Computed values

According to r2SCAN on r2SCAN+rVV10 geometries, a Ga atom (in CH4GaO; bonded to O and C, and to 2 O of the surface) of the adsorbed product of the step O-GaMe2* + H2O → O-GaMe(OH)* + CH4 (earlier: GaMe3 binds at O-H and loses Me as CH4) on rutile SnO$_2$(110) bearing terminal and bridging OH at 4.7 and 4.7 nm⁻² respectively (coverage 0.78 per nm²) (remark: the product may have lower forms) has a ground-state q$_{Bader}$(Ga) of 1.68 e, a Bader charge on Ga in the core-hole state, including the charge of the hole of 2.04 e and a ΔN$_{Bader}$ of the adsorbate (core-hole state minus ground state, overestimates charge transfer) of 0.31. According to RPBE, diffusion of the interstitial H along the Σ5 (310)[001] symmetric tilt grain boundary in fluorite CoSi2 (remark: not checked against measurements) has a segregation energy referenced to the identical defect in bulk CoSi$_2$ (negative values favor segregation) of -0.70 eV. According to r²SCAN, a-In-Ga-Mg-O (In:Ga:Mg = 1:1:1) containing an H_i defect (charge -1, with H bonded to In at 1.74 Å, Mg at 2.07 Å, and 2.40 Å from the nearest O) (remark: a learned potential made the glass; this method's wavenumbers just missed their lab check) has a highest-frequency H vibrational mode (harmonic) of 1842 cm⁻¹ and a net atomic charge of H from Bader analysis of -0.46 e. At the ωB97M-V//ωB97X-D3(BJ) level, the pre-reactive complex in the gas-phase reaction of ScCl$_3$ with CH$_3$C(O)OH forming Sc(CH$_3$C(O)O)Cl$_2$ and HCl (singlet) (remark: not checked against measurements) shows a ΔH_298 with respect to the isolated reactants of -165.2 kJ/mol. At the HSE06//r2SCAN+rVV10 level, initially bare GaAs(110), after adsorbing 11.8 H per nm² (1.35 nm² cell) (remark: a rebuilt layer, which a real surface needn't reach; r2SCAN+rVV10 missed its lab check on level shifts) shows a VBM of the upper half of the slab vs. vacuum of -5.63 eV and an E$_{CBM}$ − E$_{vac}$ for the slab's top half of -3.30 eV. According to LC-ωPBE-D3(BJ)/SMD//B3LYP-D4 with no outer waters and a literature proton hydration energy, the reaction [Fe(C$_5$H$_7$O$_2$)(H$_2$O)$_4$]⁺ ⇌ [Fe(C$_5$H$_7$O$_2$)(OH)(H$_2$O)$_2$] + H$_2$O + H⁺ in aqueous solution (ligand, in any protonation state: acetylacetonate) (remark: the same calculation in ωB97M-V/SMD missed its lab check; the method's mean absolute error on like measurements is 4.1 log units) has an acid dissociation constant (pKa) at 25 °C of 11.5. At the RPBE on r2SCAN+rVV10 geometries level, a short-circuited HfN(111)/Zn$_{0.67}$Mg$_{0.33}$O(0001)/HfN(111) capacitor with a wurtzite film and Hf-terminated electrodes (8 cation planes thick, ordered alloy with zigzag chains of the rarer cation, rock-salt HfN strained to fit the film, single domain) (remark: the same calculation in HSE06 missed its lab check; an interface reacted; carriers spilled into the film in r2SCAN+rVV10, so barriers and fields reflect a pinned band edge, not the interface) shows an electron barrier Φ$_e$ at the interface with negative bound polarization charge of -0.21 eV, an electron barrier Φ$_e$ at the interface with positive bound polarization charge of -0.98 eV, a hole Schottky barrier height with polarization pointing away from the interface of 2.06 eV and a hole Schottky barrier height with polarization pointing toward the interface of 2.82 eV. According to r²SCAN, a Zn atom (bonded to 4 O; 3.56 Å from the defect) at an O vacancy holding two H (charge 0; as two H on metals; the missing O was bonded to 4 Zn; nearest metals Zn at 1.9 Å, Zn at 1.9 Å, Zn at 2.3 Å, Zn at 2.4 Å and Zn at 3.1 Å) in amorphous In-Zn-O with In:Zn = 1:5 (remark: such values missed their lab check; a learned potential made the glass) has a ⁶⁷Zn quadrupole coupling constant (C_Q) of 23.1 MHz and an EFG asymmetry parameter η of 0.66. At the LDA on r2SCAN+rVV10 geometries level, a wurtzite AlN(0001) film sandwiched between two Pt(111) electrodes under short-circuit boundary conditions (8 cation planes thick, fcc Pt strained to fit the film, abrupt single-domain model, with 1/3 N added for each outermost cation at its top interface, polarized toward the top interface) (remark: not checked against measurements; an electrode reconstructed; an electrode reconstructed in the reference capacitor; includes any change in the interface's reconstruction) shows a nitrogen addition energy measured from the stoichiometric interface, with an uncorrected N$_2$ reference at 0 K of 0.72 eV per N added. At the LAK on r2SCAN geometries level, an O atom (bonded to 4 In; 2.78 Å from the defect) at an O vacancy (charge +2; the missing O was bonded to 3 In and 1 Zn; nearest metals In at 2.2 Å, In at 2.4 Å, In at 2.4 Å, Zn at 2.9 Å and Ga at 3.5 Å) in amorphous In-Ga-Zn oxide (In:Ga:Zn = 2:1:1) (remark: such values missed their lab check; a learned potential made the glass; includes a lasting rearrangement of the glass) shows an oxygen-17 quadrupolar coupling C_Q of -2.86 MHz. According to r2SCAN+rVV10, a free-standing 6-cation-layer film of hexagonal P-3m1 La$_2$O$_3$ with (0001) faces (indexed on a 3.9 × 3.9 × 6.1 Å cell, 2×2 cell, bare, doped with 1 Sc for La per 53 Å² cell, dopants in the middle layers) (remark: not checked against measurements) has an average change in bond vectors upon doping, cation layer 1 counted inward from the surface, mean over both sides of 0.04 Å, an average change in bond vectors upon doping, cation layer 2 counted inward from the surface, mean over both sides of 0.06 Å and an average change in bond vectors upon doping, cation layer 3 counted inward from the surface, mean over both sides of 0.18 Å. According to DD-r2SCAN, the complex formed by a substitutional In dopant and a substitutional Pt dopant in silicon (net spin 1 μB at charge 0 and 0 μB at charge -1) (remark: such values missed their lab check) has a spectral width of the emission at T = 0 K (e⁻ capture, initial q = 0) of 0.10 eV and an emission bandwidth at 0 K for hole capture by a center of charge -1 of 0.09 eV. At the r²SCAN level, a Ga atom (bonded to 4 O; 3.86 Å from the defect) at interstitial H (charge +1; as a hydroxyl; nearest metals Zn at 2.4 Å, Ga at 2.5 Å, In at 2.7 Å, In at 2.7 Å and In at 3.0 Å) in In-Ga-Zn oxide (amorphous, 5:1:6 metal atomic ratio) (remark: such values missed their lab check; a learned potential made the glass; includes a lasting rearrangement of the glass) shows a quadrupole interaction constant C_Q of the ⁷¹Ga nucleus of 19.8 MHz and an EFG asymmetry parameter η of 0.76. According to PW6B95-D3(BJ)//ωB97X-D3(BJ), the product complex of the gas-phase abstraction MoH2(EtCp)2 + OH → MoH(EtCp)2 + H2O (doublet) (remark: not checked against measurements) has a ΔH_298 with respect to the isolated reactants of -233.8 kJ/mol. At the PBEsol ΔSCF on r2SCAN+rVV10 geometries level, an N atom (bonded to 2 C and Si) of intact adsorbed SiH(NMe2)3 on bare m-ZrO$_2$($\bar{1}$11) surface (coverage 0.75 per nm²) (remark: its lab check passed, but had no case like this) shows a binding energy E$_b$ of the nitrogen 1s level with respect to the vacuum level of the surface without adsorbates (calibrated to one measured line) of 403.19 eV. According to r2SCAN+rVV10, wurtzite-structure GaN containing 16.7 at.% magnesium and 16.7 at.% germanium relative to total cations (stress-free, one quasi-random Ga32Mg8Ge8N48 cell, uniform polarization reversal through the layered hexagonal structure) (remark: this method missed its lab check; real films switch at far lower fields) has an ideal coercive field from the steepest point of the switching energy profile, forward of 40.2 MV/cm and an intrinsic E$_c$ from the steepest slope of the path (backward) of 40.5 MV/cm. According to r2SCAN+rVV10 on rescaled rev-vdW-DF2 geometries, Ni in place of one Ru atom 0.3 Å below the Ru(10-11) surface (remark: the same calculation in rev-vdW-DF2 missed its lab check on pure metals) has an energy change on replacing one Ru with Ni (solid Ru and ferromagnetic solid Ni reservoirs) of -0.11 eV and a segregation energy ΔE$_{seg}$ referenced to a like site 4.4 Å beneath the surface (negative values favour this site) of -0.55 eV. At the ωB97M-V//ωB97X-D3(BJ) level, the gas-phase dissociation Zn(NMe2)⁺ → Zn + NMe2⁺ (rearranged) (remark: not checked against measurements; the ion is at best metastable) shows a ΔE of dissociation at 0 K of -1.19 eV. According to transition-state theory on RPBE with PBEsol's prefactor, a single Ag adatom at a close-packed step of Rh(100) (remark: the same calculation in r2SCAN+rVV10 missed its lab check on barriers) has a single-path rate of terrace migration by hopping at 25 °C of 1.7e+06 s⁻¹, a single-path rate of terrace migration by hopping at 100 °C of 2.9e+07 s⁻¹, a single-path rate of terrace migration by hopping at 250 °C of 7.6e+08 s⁻¹ and a single-path rate of terrace migration by hopping at 400 °C of 4.6e+09 s⁻¹. At the r2SCAN+rVV10 level, one adsorbed Bi atom on an Pt(100) substrate shows a minimum adatom–Pt distance at the TS of the lowest-barrier hop of 2.57 Å, an adatom height at the transition state of the easiest hop, relative to the clean surface's outermost atom of 2.12 Å, a Bader partial charge at the lowest-barrier hop's transition state of 0.76 e and a magnitude of the adatom's Hirshfeld magnetic moment (spin only) at the easiest hop's transition state of 0.00 μB. At the r2SCAN ΔSCF on r2SCAN+rVV10 geometries level, a surface O atom (bonded to H and 2 La, and to In of the adsorbate; donating an H bond to O; 0.2 Å above the adsorbate-free surface's top heavy atom) beside the adsorbed product of the step O-H* + InMe3 → O-InMe2* + CH4 on (0001)-oriented hexagonal La$_2$O$_3$ with a hydroxylated surface carrying 10.0 OH sites per nm² (coverage 0.83 per nm²) (remark: its lab check passed, but had no case like this; one of several forms of this termination; the surface is metastable, as it has a lower form; the substrate's O line converged slowly; the product may have lower forms) shows an O 1s XPS shift due to initial-state effects, measured from the substrate's own peak of 1.27 eV. According to ωB97M-V/SMD//B3LYP-D4, Al-N hydrolysis TS in water, Al(OH)F(H$_2$O)-NHAl(OH)$_2$(H$_2$O) cluster model of AlN (3 further explicit waters, in pure water, hydrolysis; at this point: Al-N breaks) has an Al-N WBO (bond to leaving group) of 0.12, a net atomic charge of the aluminum centre from intrinsic atomic orbitals of 1.53 e and a leaving-nitrogen IAO charge of -1.07 e. At the r2SCAN+rVV10//rev-vdW-DF2 level, SiC(CH3)(NCH3)2 adsorbed on Ni/Si-terminated NiSi(010) (axes b < a < c) (remark: the same calculation in rev-vdW-DF2 missed its lab check; the surface itself rearranges; a pose that displaces a surface atom is lower) shows a formation energy with CH$_4$(g), NH$_3$(g), SiH$_4$(g) and H$_2$(g) as reference species of 3.08 eV. At the BEEF-vdW on rev-vdW-DF2 geometries level, an ordered monolayer of the thiol C4H10S (R-SH → RS* + ½ H2, R = butyl) on bare Cu(110) (5.58 molecules per nm², 1 per cell) (remark: not checked against measurements) shows a φ (uncoated substrate) of 4.65 eV. According to r²SCAN, Au on O's site in IrO2 (P42/mnm) has a partial charge on gold from Bader analysis of 0.20 e, a local magnetic moment on Au of 0 μB, an Ω$_{rel}$ of 13.5 Å³, a nearest Au–Ir separation of 2.33 Å and a nearest Au–O separation of 2.34 Å. At the PBEsol (partly with r2SCAN force constants) + T-matrix level, a C-for-Al substitution in alpha-aluminium oxide (R$\bar{3}$c) (charge +1, C relaxed off the site) (remark: not checked against measurements; the defect's scattering is probably a little low; a charged defect's resonance can depend on the cell's size) shows a f$_{res}$,min from the phonon scattering phase shifts, sharp or broad resonance of 7.1 THz. At the HSE06 on r2SCAN geometries level, an O atom (bonded to 2 In and 1 Ga; to 3 In and 1 Ga without the defect; 3.50 Å from the defect) at interstitial H (charge +1; as a hydroxyl; nearest metals Ga at 2.5 Å, In at 2.5 Å, Ga at 2.7 Å, In at 2.7 Å and Ga at 3.0 Å) in amorphous In-Ga-O with In:Ga = 3:1 (remark: such values missed their lab check; a learned potential made the glass; includes a lasting rearrangement of the glass) shows an oxygen-17 quadrupolar coupling C_Q of 5.00 MHz. At the LAK on r2SCAN geometries level, a Zn atom (bonded to 4 O; 3.91 Å from the defect) at interstitial H (charge -1; as H on metal; nearest metals Zn at 1.6 Å, Zn at 1.6 Å, Ga at 2.7 Å, Ga at 3.0 Å and Ga at 3.4 Å) in amorphous Ga-Zn-O with Ga:Zn = 1:1 (remark: such values missed their lab check; a learned potential made the glass; usually not the lowest form at this charge; includes a lasting rearrangement of the glass) shows a ⁶⁷Zn quadrupole coupling constant (C_Q) of 12.6 MHz. According to HSE06, the complex formed by a Hf-for-Al substitution and a Zn-for-Al substitution in aluminum nitride (charge -1, spin 1/2, about Cs symmetry, nucleus: Al with 4 N at 1.87 to 1.91 Å, 3.26 Å from the atom with the most spin) (remark: the isotropic part lacks core polarization) has a smallest-magnitude principal value of the ²⁷Al hyperfine tensor of 34.4 MHz, a ²⁷Al principal hyperfine constant A$_{ii}$ (middle in magnitude) of 34.4 MHz and a largest-magnitude principal value of the ²⁷Al hyperfine tensor of 40.0 MHz. At the r2SCAN+rVV10 level, 2H-MoS$_2$:Fe (P63/mmc, [Fe] = 7.7×10²⁰ cm⁻³, 4.17% of Mo sites) (bulk layered crystal, periodic array of neutral dopants, at the undoped r2SCAN+rVV10 lattice, third-lowest competing form, site symmetry mm2) (remark: not checked against measurements) shows an energy difference from the preferred form (site symmetry mm2) of 0.18 eV, an average distance from Fe to its nearest neighbors of 2.283 Å, a shortest distance from Fe to an atom in its first coordination shell of 2.225 Å, a longest bond length around Fe of 2.312 Å and a Fe off-center displacement of 0.24 Å. At the RPBE + defect scattering theory level, the complex formed by interstitial N and a missing Hf atom in orthorhombic hafnium disilicide (Cmcm) (remark: not checked against measurements) shows an orientationally averaged specific residual resistivity (dilute limit) of 72.8 μΩ cm per at.%. According to r2SCAN+rVV10, a shorted capacitor of monoclinic (P21/c) HfO2 (001) between Ta-ended TaN(111) electrodes (8 cation planes thick, clamped to the polar phase's lattice, twofold axis a along the polar phase's long axis, rock-salt TaN strained to fit the film, abrupt single-domain model) (remark: not checked against measurements; an electrode reconstructed in the reference capacitor) has a ΔE vs. the same capacitor with a polar film of 3 meV per formula unit and a share of the energy relative to the polar capacitor due to the two interfaces and the electric field of 0.42 J/m^2.